Computed values

Task: estimate the r²SCAN result for lithium zinc germanate (space group Pc) (remark: signs depend on the cell's orientation).
Answer: piezoelectric strain coefficient d31 0.3 pC/N, piezoelectric strain coefficient d32 -0.3 pC/N, piezoelectric strain coefficient d33 0.0 pC/N and piezoelectric strain coefficient d35 6.4 pC/N

Task: estimate the r²SCAN result for SmBS3 (space group Pna21) (remark: signs depend on the cell's orientation).
Answer: piezoelectric strain coefficient d15 -8.5 pC/N, piezoelectric strain coefficient d24 -2.0 pC/N, piezoelectric strain coefficient d31 -1.5 pC/N, piezoelectric strain coefficient d32 -2.4 pC/N and piezoelectric strain coefficient d33 1.6 pC/N

Task: estimate the r2SCAN and HSE06 result for Ca4Ru6O19 (space group I23) (remark: signs depend on the cell's orientation).
Answer: piezoelectric strain coefficient d14 -25.9 pC/N

Task: estimate the r2SCAN+rVV10 and r2SCAN result for SrCaMgBi2 (space group Cmc21) (remark: signs depend on the cell's orientation).
Answer: piezoelectric strain coefficient d15 2.9 pC/N, piezoelectric strain coefficient d24 10.5 pC/N, piezoelectric strain coefficient d31 -3.2 pC/N, piezoelectric strain coefficient d32 11.1 pC/N and piezoelectric strain coefficient d33 -9.3 pC/N

Q: What does r2SCAN+rVV10 and r2SCAN give for Ag2HgGeTeS3 (space group Cm) (remark: signs depend on the cell's orientation)?
A: The piezoelectric strain coefficient d11 is -4.0 pC/N, the piezoelectric strain coefficient d12 is 3.6 pC/N, the piezoelectric strain coefficient d13 is 4.9 pC/N, the piezoelectric strain coefficient d15 is 18.6 pC/N, the piezoelectric strain coefficient d24 is -25.6 pC/N and the piezoelectric strain coefficient d26 is 3.4 pC/N.

Q: What does r²SCAN give for Ba3Zn3(TeO6)(PO4)2 (space group P321) (remark: signs depend on the cell's orientation)?
A: The piezoelectric strain coefficient d11 is -7.4 pC/N and the piezoelectric strain coefficient d14 is 0.9 pC/N.

Task: estimate the r²SCAN result for Mg2HgS3 (space group Fdd2) (remark: signs depend on the cell's orientation).
Answer: piezoelectric strain coefficient d15 12.7 pC/N, piezoelectric strain coefficient d24 -13.2 pC/N, piezoelectric strain coefficient d31 6.5 pC/N, piezoelectric strain coefficient d32 -6.3 pC/N and piezoelectric strain coefficient d33 -0.1 pC/N

Q: What does r2SCAN+rVV10 and r2SCAN give for LaInGeS4 (space group P21) (remark: signs depend on the cell's orientation)?
A: The piezoelectric strain coefficient d14 is -2.9 pC/N, the piezoelectric strain coefficient d16 is 15.1 pC/N, the piezoelectric strain coefficient d21 is -4.4 pC/N, the piezoelectric strain coefficient d22 is -1.9 pC/N, the piezoelectric strain coefficient d23 is 9.7 pC/N and the piezoelectric strain coefficient d25 is -6.7 pC/N.